Ru substituting for Cu at the (211) twin boundary in θ-CuAl2, one solute atom per 0.74 nm²
functional: GGA-PBEsol
remark: not checked against measurements
energy change on moving the solute from a substitutional site in bulk CuAl2 to the most stable segregation site: -0.33 eV